Computed values

CsLiSO3·2H2O [Cm] by DFT (r2SCAN) (remark: signs depend on the cell's orientation) => piezoelectric stress coefficient (e11) -0.26 C/m², piezoelectric stress coefficient (e12) -0.02 C/m², piezoelectric stress coefficient (e13) -0.10 C/m², piezoelectric stress coefficient (e15) 0.03 C/m², piezoelectric stress coefficient (e24) -0.08 C/m², piezoelectric stress coefficient (e26) 0.15 C/m²
CdSe4Zn3 [Amm2] by r²SCAN+rVV10 and r²SCAN (remark: signs depend on the cell's orientation) => piezoelectric stress coefficient (e15) -0.11 C/m², piezoelectric stress coefficient (e24) 0.10 C/m², piezoelectric stress coefficient (e31) -0.08 C/m², piezoelectric stress coefficient (e32) 0.08 C/m², piezoelectric stress coefficient (e33) -0.02 C/m²
CoO6Y3 [Cmc21] by r²SCAN+U and HSE06 (remark: signs depend on the cell's orientation) => piezoelectric stress coefficient (e15) 0.43 C/m², piezoelectric stress coefficient (e24) -0.09 C/m², piezoelectric stress coefficient (e31) -0.20 C/m², piezoelectric stress coefficient (e32) -0.44 C/m², piezoelectric stress coefficient (e33) -0.03 C/m²
lisitsynite (BKO6Si2) by DFT (r2SCAN) (remark: signs depend on the cell's orientation) => piezoelectric stress coefficient (e14) 0.09 C/m², piezoelectric stress coefficient (e25) 0.12 C/m², piezoelectric stress coefficient (e36) -0.08 C/m²
FeNi3Se4 [P-43m] by r²SCAN+U and HSE06 (remark: signs depend on the cell's orientation) => piezoelectric stress coefficient (e31) -0.10 C/m², piezoelectric stress coefficient (e32) -0.03 C/m², piezoelectric stress coefficient (e33) 0.01 C/m², piezoelectric stress coefficient (e34) 0.00 C/m², piezoelectric stress coefficient (e35) 0.00 C/m², piezoelectric stress coefficient (e36) 0.14 C/m²
Lu3O24Y13 [P1] by DFT (r2SCAN) (remark: signs depend on the cell's orientation) => piezoelectric stress coefficient (e11) 0.01 C/m², piezoelectric stress coefficient (e12) 0.01 C/m², piezoelectric stress coefficient (e13) 0.01 C/m², piezoelectric stress coefficient (e14) 0.00 C/m², piezoelectric stress coefficient (e15) 0.00 C/m², piezoelectric stress coefficient (e16) 0.00 C/m²
GeP4SnZn2 [I-4] by DFT (r2SCAN) (remark: signs depend on the cell's orientation) => piezoelectric stress coefficient (e14) 0.03 C/m², piezoelectric stress coefficient (e15) -0.01 C/m², piezoelectric stress coefficient (e31) -0.02 C/m², piezoelectric stress coefficient (e36) 0.05 C/m²
AlLaTe2 [Pm] by r²SCAN+rVV10 and r²SCAN (remark: signs depend on the cell's orientation) => piezoelectric stress coefficient (e31) -0.12 C/m², piezoelectric stress coefficient (e32) -0.16 C/m², piezoelectric stress coefficient (e33) 0.50 C/m², piezoelectric stress coefficient (e35) -0.08 C/m²